First-principles data

At the r2SCAN+U level, TiO (P6̄m2) shows a titanium electric field gradient (Vzz) of 1.53 ×10²¹ V/m², an EFG asymmetry parameter η at the Ti site of 0.00, a magnitude of the Ti quadrupole coupling constant of 9.14 MHz, a Ti NQR frequency ν_NQR (highest line) of 1.96 MHz, an oxygen electric field gradient (Vzz) of 0.72 ×10²¹ V/m² and an EFG asymmetry parameter η at the O site of 0.00. At the r2SCAN+rVV10 level, C₁₇H₁₃NO (P1̄) shows an oxygen electric field gradient (Vzz) of -18.1 ×10²¹ V/m², an EFG asymmetry parameter η at the O site of 0.27, a magnitude of the O quadrupole coupling constant of 11.2 MHz, an O NQR frequency ν_NQR (highest line) of 3.31 MHz, a nitrogen electric field gradient (Vzz) of -9.38 ×10²¹ V/m² and an EFG asymmetry parameter η at the N site of 0.19. According to r2SCAN, CaNi₂Zn₃ (P6/mmm) has a nickel electric field gradient (Vzz) of 1.75 ×10²¹ V/m², an EFG asymmetry parameter η at the Ni site of 0.26, a magnitude of the Ni quadrupole coupling constant of 6.84 MHz and a Ni NQR frequency ν_NQR (highest line) of 3.46 MHz. According to r2SCAN, TlVO(SO₄)₂ (P2₁2₁2₁) has a thallium electric field gradient (Vzz) of 6.18 ×10²¹ V/m², an EFG asymmetry parameter η at the Tl site of 0.33, a vanadium electric field gradient (Vzz) of -3.05 ×10²¹ V/m², an EFG asymmetry parameter η at the V site of 0.91, a magnitude of the V quadrupole coupling constant of 3.83 MHz and a V NQR frequency ν_NQR (highest line) of 0.749 MHz. According to r2SCAN, ScRuCuAl (Pmmm) has an aluminum electric field gradient (Vzz) of -2.76 ×10²¹ V/m², an EFG asymmetry parameter η at the Al site of 0.25, a magnitude of the Al quadrupole coupling constant of 9.78 MHz and an Al NQR frequency ν_NQR (highest line) of 2.90 MHz. At the r2SCAN+rVV10 level, Rb5InI6 (C2/m) shows an indium electric field gradient (Vzz) of -0.071 ×10²¹ V/m², an EFG asymmetry parameter η at the In site of 0.22, a magnitude of the In quadrupole coupling constant of 1.32 MHz and an In NQR frequency ν_NQR (highest line) of 0.219 MHz. At the r2SCAN level, V₂RuRh (Amm2) shows a ruthenium electric field gradient (Vzz) of -1.81 ×10²¹ V/m², an EFG asymmetry parameter η at the Ru site of 0.98, a magnitude of the Ru quadrupole coupling constant of 20.2 MHz, a Ru NQR frequency ν_NQR (highest line) of 5.35 MHz, a rhodium electric field gradient (Vzz) of 2.18 ×10²¹ V/m² and an EFG asymmetry parameter η at the Rh site of 0.35. At the r2SCAN level, In₄Sn₄Bi (I4/mmm) shows a bismuth electric field gradient (Vzz) of 10.3 ×10²¹ V/m², an EFG asymmetry parameter η at the Bi site of 0.00, a magnitude of the Bi quadrupole coupling constant of 106 MHz and a Bi NQR frequency ν_NQR (highest line) of 17.6 MHz. According to r2SCAN, Rb₃Ca(AsO₄)₂ (C2/m) has a calcium electric field gradient (Vzz) of 0.50 ×10²¹ V/m², an EFG asymmetry parameter η at the Ca site of 0.30, a magnitude of the Ca quadrupole coupling constant of 0.493 MHz, a Ca NQR frequency ν_NQR (highest line) of 0.105 MHz, an arsenic electric field gradient (Vzz) of 2.79 ×10²¹ V/m² and an EFG asymmetry parameter η at the As site of 0.11. According to r2SCAN, BaCu₄Al₈ (I4/mmm) has a barium electric field gradient (Vzz) of 2.52 ×10²¹ V/m², an EFG asymmetry parameter η at the Ba site of 0.00, a magnitude of the Ba quadrupole coupling constant of 14.4 MHz, a Ba NQR frequency ν_NQR (highest line) of 7.20 MHz, a copper electric field gradient (Vzz) of -2.10 ×10²¹ V/m² and an EFG asymmetry parameter η at the Cu site of 0.66. According to r2SCAN+rVV10, GaZrBr₇ (Pc) has a gallium electric field gradient (Vzz) of -4.92 ×10²¹ V/m², an EFG asymmetry parameter η at the Ga site of 0.55, a magnitude of the Ga quadrupole coupling constant of 20.3 MHz, a Ga NQR frequency ν_NQR (highest line) of 10.7 MHz, a zirconium electric field gradient (Vzz) of 4.92 ×10²¹ V/m² and an EFG asymmetry parameter η at the Zr site of 0.49. According to r2SCAN, Li₂Ti₆O₁₃ (C2/m) has a lithium electric field gradient (Vzz) of 0.34 ×10²¹ V/m², an EFG asymmetry parameter η at the Li site of 0.65, a magnitude of the Li quadrupole coupling constant of 0.325 MHz and a Li NQR frequency ν_NQR (highest line) of 0.174 MHz. At the r2SCAN level, LaRu₄P₄ (P4/mmm) shows a lanthanum electric field gradient (Vzz) of -10.8 ×10²¹ V/m², an EFG asymmetry parameter η at the La site of 0.00, a magnitude of the La quadrupole coupling constant of 53.9 MHz, a La NQR frequency ν_NQR (highest line) of 11.5 MHz, a ruthenium electric field gradient (Vzz) of 6.21 ×10²¹ V/m² and an EFG asymmetry parameter η at the Ru site of 0.32. At the r2SCAN+rVV10 level, Ba₄Se₂IBr (P2/m) shows an iodine electric field gradient (Vzz) of 1.45 ×10²¹ V/m², an EFG asymmetry parameter η at the I site of 0.62, a magnitude of the I quadrupole coupling constant of 24.1 MHz, an I NQR frequency ν_NQR (highest line) of 6.79 MHz, a bromine electric field gradient (Vzz) of -0.65 ×10²¹ V/m² and an EFG asymmetry parameter η at the Br site of 0.32. At the r2SCAN level, TiPdPtCu (I-4m2) shows a titanium electric field gradient (Vzz) of -1.27 ×10²¹ V/m², an EFG asymmetry parameter η at the Ti site of 0.00, a magnitude of the Ti quadrupole coupling constant of 7.58 MHz, a Ti NQR frequency ν_NQR (highest line) of 1.62 MHz, a palladium electric field gradient (Vzz) of 4.41 ×10²¹ V/m² and an EFG asymmetry parameter η at the Pd site of 0.00. At the r2SCAN level, La₈NiAg₂ (C2/m) shows a nickel electric field gradient (Vzz) of 1.20 ×10²¹ V/m², an EFG asymmetry parameter η at the Ni site of 0.46, a magnitude of the Ni quadrupole coupling constant of 4.68 MHz, a Ni NQR frequency ν_NQR (highest line) of 2.42 MHz, a silver electric field gradient (Vzz) of 7.99 ×10²¹ V/m² and an EFG asymmetry parameter η at the Ag site of 0.39. According to r2SCAN, CsLi₃(NO₃)₄ (R32) has a cesium electric field gradient (Vzz) of -11.8 ×10²¹ V/m², an EFG asymmetry parameter η at the Cs site of 0.00, a magnitude of the Cs quadrupole coupling constant of 0.980 MHz, a Cs NQR frequency ν_NQR (highest line) of 0.210 MHz, a lithium electric field gradient (Vzz) of 0.06 ×10²¹ V/m² and an EFG asymmetry parameter η at the Li site of 0.11. At the r2SCAN+U level, InCrAsO₆ (P4₂nm) shows an indium electric field gradient (Vzz) of 5.80 ×10²¹ V/m², an EFG asymmetry parameter η at the In site of 0.62, a magnitude of the In quadrupole coupling constant of 108 MHz, an In NQR frequency ν_NQR (highest line) of 17.5 MHz, a chromium electric field gradient (Vzz) of -8.47 ×10²¹ V/m² and an EFG asymmetry parameter η at the Cr site of 0.27. At the r2SCAN level, CeNiSn3 (Cmmm) shows a nickel electric field gradient (Vzz) of -3.33 ×10²¹ V/m², an EFG asymmetry parameter η at the Ni site of 0.17, a magnitude of the Ni quadrupole coupling constant of 13.0 MHz and a Ni NQR frequency ν_NQR (highest line) of 6.55 MHz. According to r2SCAN, Na₃Ag₃ZnCl₈ (R3̄m) has a sodium electric field gradient (Vzz) of 0.29 ×10²¹ V/m², an EFG asymmetry parameter η at the Na site of 0.59, a magnitude of the Na quadrupole coupling constant of 0.741 MHz, a Na NQR frequency ν_NQR (highest line) of 0.391 MHz, a silver electric field gradient (Vzz) of 2.03 ×10²¹ V/m² and an EFG asymmetry parameter η at the Ag site of 0.63. At the r2SCAN+rVV10 level, BaYSe2 (R-3m) shows a selenium electric field gradient (Vzz) of -0.94 ×10²¹ V/m² and an EFG asymmetry parameter η at the Se site of 0.00. According to r2SCAN, RhPt2Cu5 (I4/mmm) has a rhodium electric field gradient (Vzz) of 1.48 ×10²¹ V/m² and an EFG asymmetry parameter η at the Rh site of 0.00. At the r2SCAN level, La₃Mg₂Au₂Si₄ (Immm) shows a magnesium electric field gradient (Vzz) of -0.70 ×10²¹ V/m², an EFG asymmetry parameter η at the Mg site of 0.11, a magnitude of the Mg quadrupole coupling constant of 3.38 MHz and a Mg NQR frequency ν_NQR (highest line) of 1.01 MHz. According to r2SCAN, Ni₂Rh₃Pt₃ (Pmmm) has a nickel electric field gradient (Vzz) of -1.38 ×10²¹ V/m², an EFG asymmetry parameter η at the Ni site of 0.23, a magnitude of the Ni quadrupole coupling constant of 5.40 MHz and a Ni NQR frequency ν_NQR (highest line) of 2.73 MHz.